PBEsol gives the (110) surface of zincblende CdO (7.2 Å thick film) a CBM depth below vacuum of 5.19 eV.